Computed values

Calculations on MoO2Cl2 adsorbed on a full inhibitor layer of 1,3-dimethylimidazol-2-ylidene (bound by IMe + H* → C5H9N2*; 0.7 per nm²) on amorphous SiO$_{2}$ with 4.1 OH/nm² (1.45 nm² cell) with transition-state theory on r²SCAN+rVV10 (remark: not checked against measurements; one patch of a glass that a learned potential made; the slab has a lower form; with estimated vibrations) yield an Arrhenius E$_{a}$ for molecular desorption at 400 °C of 1.49 eV, a log10 of the pre-exponential for desorption of the adsorbed molecule without reaction, in s⁻¹, at 400 °C of 17.6, a log10 of the rate constant for non-dissociative desorption in s⁻¹ at 250 °C of 3.2, a log10 of the rate constant for non-dissociative desorption in s⁻¹ at 400 °C of 6.4 and a log10 of the rate constant for non-dissociative desorption in s⁻¹ at 550 °C of 8.4.